| compound | case | method | remark | vertical charge-transition level from +1 to 0, measured from the m-HfO2 valence-band maximum [eV] | Franck-Condon relaxation energy in charge state 0 after the vertical transition from +1 [eV] | vertical charge-transition level from 0 to +1, measured from the m-HfO2 valence-band maximum [eV] | Franck-Condon relaxation energy in charge state +1 after the vertical transition from 0 [eV] | ΔQ = (Σ mi ΔR_i²)^½ between charge states +1 and 0 [amu^½ Å] |
|---|---|---|---|---|---|---|---|---|
| O vacancy in the near-interface region of crystalline monoclinic HfO2(001) on amorphous SiO2 | 0.5 Å into the monoclinic HfO2 from interface 2, at a site bonded to 2 Hf + 1 Si | HSE06 | one site in one model; includes a wider rearrangement of the stack; this method missed its lab check; includes rebonding | 5.37 | 2.03 | 1.34 | 2.00 | 19.3 |